Computed values

## α-cristobalite SiO2(101) with 4.9 Q3 silanols per nm² before adsorption, after taking up 4.9 HF per nm², 1.63 nm² cell
r2SCAN+rVV10 results
highest occupied level of the slab (relative to vacuum): -7.99 eV
lowest unoccupied level of the slab (relative to vacuum): -2.30 eV

## 3C-silicon carbide (F-43m), P-on-Si substitution, charge +1, no free-carrier scattering
r2SCAN + T-matrix and Boltzmann transport results
remark: this method missed its lab check on dopants that give free carriers; the defect's scattering is probably a little low
threshold defect concentration (lowering the lattice thermal conductivity at 300 K by 10%): 2.6e+20 cm⁻³

## the aqueous cleavage of the Si-O bond of Si(OH)F2-OSiH3 (a cluster model of SiO2) by HF with H3O⁺, 3 further explicit waters, etchant at 1 mol/L, its parts already together, associative path
LC-ωPBE-D3(BJ)/SMD//B3LYP-D4 results
remark: this method missed its lab check
Gibbs energy barrier at 25 °C (largest rise from the reactants or any minimum reached first): 53.3 kJ/mol
log10 of the Eyring rate per bond in s⁻¹ (25 °C, 1 mol/L of preassociated etchant): 3.5

## H2_ad → 2 H_ad on Ru(10-15)
harmonic transition-state theory on rev-vdW-DF2 results
remark: this method missed its lab check on barriers; it probably has a faster way to split
log10 of the forward rate constant in s⁻¹ (200 °C): 12.3
log10 of the forward rate constant in s⁻¹ (300 °C): 12.5
log10 of the forward rate constant in s⁻¹ (400 °C): 12.6
log10 of the backward rate constant in s⁻¹ (300 °C, per site at unit coverages): 7.1
log10 of the reaction probability per collision from the gas (300 °C): 0.0

## TiBr2* + H* → TiBr* + HBr* on the Si-terminated TiSi(210) surface (b < c < a)
harmonic transition-state theory on optB88-vdW//rev-vdW-DF2 results
remark: the same calculation in rev-vdW-DF2 missed its lab check on barriers; the saddle is mainly another motion than the bond's breaking
log10 of the forward rate constant in s⁻¹ (200 °C, per site at unit coverages): -12.8
log10 of the forward rate constant in s⁻¹ (300 °C, per site at unit coverages): -8.0
log10 of the forward rate constant in s⁻¹ (400 °C, per site at unit coverages): -4.6
log10 of the backward rate constant in s⁻¹ (300 °C, per site at unit coverages): 11.3

## iridium (Ir) (Fm-3m), free-standing (100) slab, 0.19 nm thick,, 1 atomic layer
PBEsol on rescaled r2SCAN geometries results
remark: this method missed its lab check on elements' work functions; the relaxation wasn't fully converged
work function: 6.28 eV

## the gas-phase dissociation Sn(OH)(dmap) → Sn(dmap) + OH, dmap: 1-dimethylamino-2-propoxo
ωB97M-V//ωB97X-D3(BJ) results
remark: not checked against measurements
bond dissociation energy at 0 K: 4.17 eV

## the aqueous cleavage of the Si-N bond of Si(OH)3-NH2 (a cluster model of silicon nitride) by H3PO4, 3 further explicit waters, etchant at 1 mol/L, associative path
LC-ωPBE-D3(BJ)/SMD//B3LYP-D4 results
remark: this method missed its lab check
Gibbs energy of the reactant complex relative to the separated reactants (25 °C): -4.4 kJ/mol
Gibbs energy of the first transition state relative to the separated reactants (Si-O forms, 25 °C): 3.3 kJ/mol
Gibbs energy of the intermediate relative to the separated reactants (adduct, 25 °C): -35.1 kJ/mol
Gibbs energy of the second transition state relative to the separated reactants (Si-N breaks, 25 °C): -3.0 kJ/mol
Gibbs energy of the product complex relative to the separated reactants (25 °C): -68.7 kJ/mol